First-principles data

r²SCAN+rVV10//rev-vdW-DF2 run on HCOOH* → COOH* + H* on ethylbenzene-precovered Mo(110) (1.7 molecules/nm²), 1.75 nm² cell, PhEt: ethylbenzene (remark: the same calculation in rev-vdW-DF2 missed its lab check on clean surfaces' barriers; the barrier may be too high, as the path starts above the reactants' lowest state; the search may have missed a lower arrangement of the layer; the clean surface's cell may differ in width) finished: ΔE_TS relative to the clean surface (gas-phase reference for both) = -0.01 eV
optB88-vdW//rev-vdW-DF2 run on the reaction N2H4* → NH2NH* + H* on Ru(0001) precovered with 2.5 acac per nm², 1.59 nm² cell, acac: acetylacetonate (remark: the same calculation in rev-vdW-DF2 missed its lab check on clean surfaces' barriers; the barrier may be too high, as the path starts above the reactants' lowest state; the clean surface's cell may differ in width) finished: ΔE_TS relative to the clean surface (gas-phase reference for both) = -0.25 eV